Calculated properties

CrTaTe₄ (C2/m, No. 12) was studied in r2SCAN+rVV10, where its Cr spin moment magnitude (with SOC) equals 3.00 Bohr magnetons.

Tl₃Ce₂USe₆ (C2/m, No. 12) was studied in r2SCAN+rVV10, where its Ce spin moment magnitude (with SOC) equals 1.04 Bohr magnetons and its U spin moment magnitude (with SOC) equals 2.45 Bohr magnetons.

Within r2SCAN+U, Ta₂WO₆ (P4₂/mnm, No. 136) is found to have a W spin moment magnitude (with SOC) of 1.04 Bohr magnetons.

Within r2SCAN, TaMnRh₆ (P4/mmm, No. 123) is found to have a Mn spin moment magnitude (with SOC) of 3.85 Bohr magnetons.

V₁₂FeSn₃ (Pmmm, No. 47) was studied in r2SCAN, where its Fe spin moment magnitude (with SOC) equals 2.06 Bohr magnetons and its spin contribution to the total magnetic moment with SOC equals 1.46 μB per formula unit.

K3NpPu2O9 (P-3m1) was studied in r2SCAN, where its Np spin moment magnitude (with SOC) equals 0.96 Bohr magnetons.

K₄TlMn₃Br₁₂ (Im-3m, No. 229) was studied in r2SCAN+U+rVV10, where its Tl spin moment magnitude (with SOC) equals 0.19 Bohr magnetons and its Mn spin moment magnitude (with SOC) equals 4.41 Bohr magnetons.

Within r2SCAN, TiWMoMn (F-43m, No. 216) is found to have a Ti spin moment magnitude (with SOC) of 0.44 Bohr magnetons, a W spin moment magnitude (with SOC) of 0.34 Bohr magnetons, a Mo spin moment magnitude (with SOC) of 0.20 Bohr magnetons, a Mn spin moment magnitude (with SOC) of 1.59 Bohr magnetons and a spin contribution to the total magnetic moment with SOC of 0.75 μB per formula unit.

Fr₂WF₆ (I4/mmm, No. 139) was studied in r2SCAN+U, where its W spin moment magnitude (with SOC) equals 0.89 Bohr magnetons and its spin contribution to the total magnetic moment with SOC equals 1.93 μB per formula unit.

MnSnVCl6 (P-31c) was studied in r2SCAN+U+rVV10, where its Mn spin moment magnitude (with SOC) equals 4.49 Bohr magnetons and its V spin moment magnitude (with SOC) equals 2.48 Bohr magnetons.

MnIrAl₂ (I4/mmm, No. 139) was studied in r2SCAN, where its Mn spin moment magnitude (with SOC) equals 3.34 Bohr magnetons.

Ca₂MnSbO₆ (P-1, No. 2) was studied in r2SCAN+U, where its Mn spin moment magnitude (with SOC) equals 3.35 Bohr magnetons and its spin contribution to the total magnetic moment with SOC equals 4.00 μB per formula unit.

Within r2SCAN+rVV10, Na4Bi3VSe8 (R-3m) is found to have a V spin moment magnitude (with SOC) of 1.95 Bohr magnetons and a spin contribution to the total magnetic moment with SOC of 1.99 μB per formula unit.

LiTl₂Pu₃O₁₂ (R-3m, No. 166) was studied in r2SCAN, where its Pu spin moment magnitude (with SOC) equals 0.94 Bohr magnetons and its spin contribution to the total magnetic moment with SOC equals 0.97 μB per formula unit.

Cr₅RhIr₆ (Immm, No. 71) was studied in r2SCAN, where its Cr spin moment magnitude (with SOC) equals 2.60 Bohr magnetons and its Rh spin moment magnitude (with SOC) equals 0.45 Bohr magnetons.

K2Np3O8(TeO3)2 (P-1) was studied in r2SCAN, where its Np spin moment magnitude (with SOC) equals 0.75 Bohr magnetons.

Within r2SCAN+rVV10, K₂PuCl₄F₂ (C2/m, No. 12) is found to have a Pu spin moment magnitude (with SOC) of 3.26 Bohr magnetons and a spin contribution to the total magnetic moment with SOC of 3.84 μB per formula unit.

TlFeI₃ (Pnma, No. 62) was studied in r2SCAN+U+rVV10, where its Fe spin moment magnitude (with SOC) equals 3.62 Bohr magnetons.

V2NiPt3 (Pmm2) was studied in r2SCAN, where its Ni spin moment magnitude (with SOC) equals 0.00 Bohr magnetons.

Within r2SCAN+rVV10, PaAt₄ (C2/m, No. 12) is found to have a Pa spin moment magnitude (with SOC) of 0.97 Bohr magnetons.

CsRbOs₂O₈ (C2/m, No. 12) was studied in r2SCAN+rVV10, where its Os spin moment magnitude (with SOC) equals 0.31 Bohr magnetons and its spin contribution to the total magnetic moment with SOC equals 1.95 μB per formula unit.

ScTa₂Mn₉ (R-3m, No. 166) was studied in r2SCAN, where its Ta spin moment magnitude (with SOC) equals 0.23 Bohr magnetons.

Within r2SCAN, TlBa₂NpF₈ (I-4m2, No. 119) is found to have a Np spin moment magnitude (with SOC) of 3.42 Bohr magnetons.

CsTlMnBr₄ (P2₁/m, No. 11) was studied in r2SCAN+U+rVV10, where its Mn spin moment magnitude (with SOC) equals 4.38 Bohr magnetons.